Computed values

According to HSE06 (partly with r²SCAN force constants) + T-matrix and Boltzmann transport, interstitial Mg in monoclinic HfO2 (space group P21/c) (charge +2, no free-carrier scattering, 1e20 defects/cm³, 300 K, relaxation-time approximation) (remark: the same calculation in r2SCAN missed its lab check on dopants that give free carriers; the defect's scattering is probably a little low; the host's anharmonic force constants fit less well than usual) has a vibrational frequency below which modes carry 50% of the phonon heat flux of 2.1 THz and a phonon MFP at 50% thermal conductivity accumulation of 41 nm. At the r²SCAN + T-matrix and Boltzmann transport level, a niobium-on-gallium substitution in monoclinic Ga2O3 (octahedral Ga site, charge +1, 1 unpaired electron, no free-carrier scattering, 1e20 defects/cm³, 300 K, relaxation-time approximation) (remark: this method missed its lab check on dopants that give free carriers; the defect's scattering is probably a little low; leaves out scattering by the defect's spin or reorientation) shows a vibrational frequency below which modes carry 50% of the phonon heat flux of 2.2 THz and a phonon MFP at 50% thermal conductivity accumulation of 83 nm. At the HSE06 (partly with r²SCAN force constants) + T-matrix and Boltzmann transport level, a titanium-on-carbon substitution in zinc blende SiC (charge +1, 1 unpaired electron, Ti relaxed off the site, like an interstitial beside a vacancy, no free-carrier scattering, 1e20 defects/cm³, 300 K, relaxation-time approximation) (remark: the same calculation in r2SCAN missed its lab check on dopants that give free carriers; the defect's scattering is probably a little low; leaves out scattering by the defect's spin or reorientation; may not be converged in the phonon mesh; from a small supercell, whose images affect the defect strongly) shows a vibrational frequency below which modes carry 50% of the phonon heat flux of 1.9 THz and a phonon MFP at 50% thermal conductivity accumulation of 4100 nm.